Crystal, Symmetry, System, Method, Remark, Result
Ge, Fd-3m, "recoiling Ge atom, bonded to 4 Ge, 144-atom cell at 0 K, kicked about 3° off [110], 37° from pointing at a bonded neighbour, on a line that passes 0.2 Å from the Ge atom 4.0 Å ahead, one trajectory after a recoil of 32.6 eV", HSE06 on r2SCAN geometries, not checked against measurements, "highest potential energy of any trajectory frame, referenced to the ideal crystal 23.94 eV"
Si, Fd-3m, "recoiling Si atom, bonded to 4 Si, 144-atom cell at 0 K, kicked along [-0.49 -1 -0.87], 56° from pointing at a bonded neighbour, on a line that passes 1.4 Å from the Si atom 3.6 Å ahead, one trajectory after a recoil of 18.8 eV", PBEsol on r2SCAN geometries, not checked against measurements, "highest potential energy of any trajectory frame, referenced to the ideal crystal 12.44 eV"
Si₃N₄ (silicon nitride), -, "N primary knock-on atom (PKA), β-Si₃N₄, 182-atom supercell, T = 0 K, single 17.2 eV recoil event, site not on a 3-fold axis, coordinated by 3 Si, initial velocity ≈3° from [1̄010] and 55° from the vector to a bonded atom, N lying 4.1 Å along and 0.5 Å off the recoil line", r2SCAN molecular dynamics, -, E_pot(t = 2.96 fs) − E_pot(perfect crystal) 1.81 eV; E_pot(t = 3.73 fs) − E_pot(perfect crystal) 2.65 eV; E_pot(t = 5.35 fs) − E_pot(perfect crystal) 4.24 eV; E_pot(t = 7.97 fs) − E_pot(perfect crystal) 6.03 eV; E_pot(t = 11.92 fs) − E_pot(perfect crystal) 8.87 eV; E_pot(t = 18.21 fs) − E_pot(perfect crystal) 11.86 eV
SiO₂ (silica), -, "O primary knock-on atom (PKA), low-quartz structure, supercell of 180 atoms at 0 K, struck atom bound to 2 Si and launched with 22.6 eV along [0.45 0.55 -1 -0.62], 48° from the vector to a bonded atom, O at forward distance 4.5 Å and lateral offset 0.6 Å, one simulation", RPBE on r2SCAN geometries, not checked against measurements, "highest potential energy of any trajectory frame, referenced to the ideal crystal 15.62 eV"
cubic MgO (magnesium oxide), Fm3̄m, "O primary knock-on atom (PKA), PKA bonded to 6 Mg, 184-atom supercell, T = 0 K, recoil about 3° off [211] and 33° from the direction to a bonded neighbor, impact parameter 1.1 Å with the Mg atom 1.8 Å ahead, single trajectory at a PKA energy of 74 eV", r2SCAN molecular dynamics, the pseudopotentials are a few % off in the closest collision, E_pot(t = 2.64 fs) − E_pot(perfect crystal) 5.09 eV; E_pot(t = 3.79 fs) − E_pot(perfect crystal) 11.74 eV; E_pot(t = 5.81 fs) − E_pot(perfect crystal) 19.37 eV; E_pot(t = 8.47 fs) − E_pot(perfect crystal) 15.43 eV; E_pot(t = 12.22 fs) − E_pot(perfect crystal) 34.56 eV; E_pot(t = 18.35 fs) − E_pot(perfect crystal) 25.79 eV
cubic GaAs (gallium arsenide), F4̄3m, "As primary knock-on atom (PKA), 144-atom simulation box at 0 K, one trajectory at recoil energy 22.6 eV, 4 bonded Ga neighbours, knock-on along [-0.2 -1 -0.57] at 29° to the direction towards one of them, Ga atom 2.1 Å forward along the recoil axis and 1.2 Å off it", PBEsol on r2SCAN geometries, not checked against measurements, "highest potential energy of any trajectory frame, referenced to the ideal crystal 15.97 eV"
cubic SiC (silicon carbide), F4̄3m, "C primary knock-on atom (PKA), 29.7 eV transferred to an atom coordinated to 4 Si, single event, 184 atoms per cell, 0 K, initial momentum along [-0.08 -1 -0.75], 33° off the direction to a bonded atom, C lying 3.0 Å downrange at a lateral offset of 0.5 Å", DFT-r2SCAN, not checked against measurements, "highest potential energy of any trajectory frame, referenced to the ideal crystal 23.96 eV"
cubic ordered Si₀.₅Ge₀.₅, F4̄3m, "Si primary knock-on atom (PKA), 144-atom simulation box at 0 K, one trajectory at recoil energy 20.6 eV, 4 bonded Ge neighbours, knock-on direction tilted approx. 3° from [110] and 38° from the direction towards one of them, Si atom 3.9 Å forward along the recoil axis and 0.2 Å off it", PBEsol on r2SCAN geometries, not checked against measurements, "highest potential energy of any trajectory frame, referenced to the ideal crystal 13.24 eV"
cubic C (carbon), Fd3̄m, "C primary knock-on atom (PKA), 184-atom simulation box at 0 K, one trajectory at recoil energy 56.3 eV, 4 bonded C neighbours, knock-on along [-1 -0.48 0.9] at 16° to the direction towards one of them, C atom 1.5 Å forward along the recoil axis and 0.4 Å off it", r2SCAN molecular dynamics, -, E_pot(t = 2.25 fs) − E_pot(perfect crystal) 16.74 eV; E_pot(t = 3.45 fs) − E_pot(perfect crystal) 28.05 eV; E_pot(t = 4.99 fs) − E_pot(perfect crystal) 16.22 eV; E_pot(t = 7.17 fs) − E_pot(perfect crystal) 21.63 eV; E_pot(t = 10.65 fs) − E_pot(perfect crystal) 30.79 eV; E_pot(t = 16.53 fs) − E_pot(perfect crystal) 40.99 eV
Al₂O₃ (aluminum oxide), -, "O primary knock-on atom (PKA), corundum-type, 4-fold Al coordination, 190-atom cell, T = 0 K, single 39.1 eV recoil event along [-0.23 1 -0.77 0.51], 55° from the vector to a bonded neighbor, aimed to pass 0.7 Å from the O atom 2.6 Å ahead", HSE06 on r2SCAN geometries, not checked against measurements, "highest potential energy of any trajectory frame, referenced to the ideal crystal 29.80 eV"
hexagonal AlN (aluminum nitride), P6₃mc, "N primary knock-on atom (PKA), wurtzite lattice, 4 Al nearest neighbours, simulation cell of 192 atoms at 0 K, initial velocity at roughly 3° to [101̄0] and 59° to the direction towards a bonded neighbour, along a line passing 0.5 Å from the Al atom 3.6 Å in front, a single 15.7 eV recoil event", PBEsol on r2SCAN geometries, not checked against measurements, "highest potential energy of any trajectory frame, referenced to the ideal crystal 12.57 eV"
Si₂N₂O (disilicon dinitride oxide), -, "O primary knock-on atom (PKA), sinoite structure, c < b < a, PKA bonded to 2 Si, 200-atom supercell, 0 K, recoil along [0.34 -0.12 -1], 70° from the direction to a bonded neighbor, impact parameter 0.9 Å with the N atom 3.4 Å ahead, single trajectory, PKA energy 10.9 eV", RPBE on r2SCAN geometries, not checked against measurements, "highest potential energy of any trajectory frame, referenced to the ideal crystal 8.51 eV"